DFT results

Within GGA-PBE, rhombohedral KIF₂ [R3̄m] is found to have a net moment of 0.00 μB/atom.
Within r²SCAN, hexagonal Na₂HgSn [P6₃/mmc] is found to have a net moment of 0.00 μB/atom.
Within r²SCAN, monoclinic RbGaSi₃As₄ [Cm] is found to have a net moment of 0.00 μB/atom.
Within r²SCAN, cubic Ta₂ReRu [Fm3̄m] is found to have a net moment of 0.00 μB/atom.